First-principles data

- tetragonal ordered Hg0.5Cd0.5Te (I-42d): r2SCAN+rVV10 calculated minimum vertical gap between the valence and conduction bands 0.34 eV
- cubic Ni16Ti6Ge7 (Fm-3m): r²SCAN K_0 197 GPa
- rhombohedral Ge4SbPTe4 (R3m): r²SCAN magnetic moment 0.00 μ_B/atom
- cubic Ti3MgN4 (Pm-3m), spin-orbit: if heavy: r²SCAN 300 K resistivity of 8-nm-wide square nanowires from r2SCAN, corrected for spin-orbit interaction where applicable 30.3 μΩ cm
- Cs3As6P (P41): r2SCAN+rVV10 atomic volume 37.0 A^3/atom
- cubic BaNa4Cs (F-43m): r²SCAN formation energy from the elements 0.03 eV per atom
- beta-Ga2Se3 (Cc): r2SCANh calculated bandgap energy 2.21 eV; vs observed: band gap = 1.98 eV (β, 300 K, indirect, optical absorption)
- hexagonal MoO2 (P63/mmc), temperature: 300: Boltzmann equation in r2SCAN+rVV10 average lattice thermal conductivity at 300 K (r2SCAN+rVV10) 137.7 W/(m·K), lowest directional κ_L at 300 K (r2SCAN, phonon BTE) 3.05 W/(m·K), κ_L,max/κ_L,min at 300 K (r2SCAN, BTE) 67.30, mean relative spectral width of the phonon modes at 300 K from Boltzmann transport theory at the r²SCAN level 0.40 %, Wigner coherence term as a fraction of the total lattice thermal conductivity at 300 K (r2SCAN, Boltzmann transport) 0.00 %